Simulation summary

crystal, case, method, remark, result
Cu(111) with 1.1 Br/nm² on the terrace, "etch step *Cu + *Br → CuBr(g) (the Cu is an adatom, and takes Br from the terrace), cell area 0.88 nm²", r2SCAN+rVV10, -, q_TS(Br) of the reacting atom (Bader) -0.48 e
Nb(110) with 0.8 Br per nm² on its terrace, "etch step *NbBr + *Br → NbBr2(g) (the Nb is an adatom, and takes Br from the terrace), 1.23 nm² cell", r2SCAN+rVV10, -, q_TS(Br) of the reacting atom (Bader) -0.69 e
Re(0001) with 3.8 Br/nm² on the terrace, "etch step *ReBr + *Br → ReBr2(g) (the Re is an adatom, and takes Br from the terrace), cell area 1.05 nm²", r2SCAN+rVV10, -, q_TS(Br) of the reacting atom (Bader) -0.42 e
Co(0001) with 1.2 Br/nm² on the terrace, "etch step *CoBr + *Br → CoBr2(g) (the Co is an adatom, and takes Br from the terrace), cell area 0.84 nm²", r2SCAN+rVV10, the saddle may be that of another motion, q_TS(Br) of the reacting atom (Bader) -0.49 e
pristine Ir(111) surface, "reaction Br* + H* → HBr (ligand's removal by adsorbed hydrogen; following HBr → Br* + H*), surface supercell of 1.02 nm²", r2SCAN+rVV10, -, Bader atomic charge Q(Br) of the reacting atom in the transition-state structure -0.07 e; Bader atomic charge Q(H) of the reacting atom in the transition-state structure 0.18 e